* β-Si3N4(0001) with 6.0 OH and 6.0 NH per nm², carrying the product of O-H* + Mo(NtBu)2(NMe2)2 → O-Mo(NtBu)2(NMe2)* + HNMe2, reaction Mo(NtBu)2(NMe2)* + H2 → MoH(NtBu)2* + HNMe2, 1.50 nm² periodic slab model: r2SCAN+rVV10 (remark: not checked against measurements; the adsorbed and transition states count from slightly different forms of the surface; the precursor's own reaction is doubtful; the reference surface relaxed to a lower form; the slab has a lower form) energy barrier with respect to the adsorbed state 1.41 eV
* amorphous TiO2 with 4.1 OH per nm², carrying the product of O-H* + Mo(cht)(CO)3 → O-Mo(CO)3(cht·H)*, reaction Mo(CO)3(cht·H)* + H2 → MoH(CO)3(cht·H)* + H* (with that H on an atom that held the fragment), 1.46 nm² cell: HSE06-D3(BJ)//r2SCAN+rVV10 (remark: not checked against measurements; a higher saddle may lie on the way; one patch of a glass that a learned potential made) energy barrier with respect to the adsorbed state 1.08 eV, ΔETS (vs. separated reactants) 0.95 eV
* a-HfO2 with a surface OH coverage of 6.7 per nm², reaction O-H* + SiCl4 → O-SiCl3* + HCl, 1.19 nm² periodic slab model: rev-vdW-DF2//r2SCAN+rVV10 (remark: r2SCAN+rVV10 missed its lab check on barriers; a lower path may exist; an adduct forms first, over the path's highest saddle; one patch of a glass that a learned potential made; the saddle may be that of another motion) energy barrier with respect to the adsorbed state 0.67 eV, transition-state energy (relative to the separated reactants, after an earlier step) -0.49 eV, transition-state energy of an earlier step on adsorption (relative to the separated reactants) 0.04 eV
* amorphous Si2N2O surface terminated with 1.7 NH2, 3.4 OH and 3.4 NH groups per nm², reaction O-H* + Hf(OtBu)4 → O-Hf(OtBu)3* + tBuOH (Hf(OtBu)4 = tetrakis(tert-butoxo)hafnium), 1.18 nm² periodic slab model: r2SCAN+rVV10 (remark: this method missed its lab check on barriers; a lower, reacted state exists; crowded by its periodic images; its edge-sharing tetrahedra may be unusually reactive; one patch of a glass that a learned potential made; the slab has a lower form) energy barrier with respect to the adsorbed state 0.34 eV